First-principles data

[r2SCAN] Na2Au3Ge (R-3m, rhombohedral): magnetic moment per atom = 0.0 μB per atom
[r²SCAN+U] orthorhombic CrVO4: magnetic moment per atom = 0.0 μB per atom
[r2SCAN] Ba6ZrO8 (I4/mmm, tetragonal): magnetic moment per atom = 0.0 μB per atom
[r2SCAN] Y(OH)S (P21/m, monoclinic): magnetic moment per atom = 0.0 μB per atom
[HSEsol] SrSn3S4 (Pm, monoclinic): magnetic moment per atom = 0.0 μB per atom
[r²SCAN+rVV10] Hf3GeO8 (P-43m, cubic): magnetic moment per atom = 0.0 μB per atom
[r²SCAN+U] BaCu2O3 (Cmmm, orthorhombic): magnetic moment per atom = 0.0 μB per atom
[r²SCAN+rVV10] LaBiS3 (P21/m, monoclinic): magnetic moment per atom = 0.0 μB per atom